{"compound": "initially unpassivated, dimerized germanium (100) in the buckled p(2×2) structure, after taking up 6.3 HCl per nm² by adsorption", "system": "1.28 nm^2 surface supercell", "method": "r2SCAN+rVV10", "remark": "a rebuilt layer, which a real surface needn't reach; from a provisional projection", "mean ICOHP of the intact back bonds to Ge before the modification (lifted surface Ge bonded to 2 Cl and 1 H of the added atoms) [eV]": -4.64, "mean ICOHP of the intact back bonds to Ge after the modification (lifted surface Ge bonded to 2 Cl and 1 H of the added atoms) [eV]": -5.10}